* the gas-phase dissociation ZrFCl⁻ → ZrF⁻ + Cl: ωB97M-V//ωB97X-D3(BJ) (remark: not checked against measurements; a ground state's spin is unsure) dissociation energy at 0 K 5.68 eV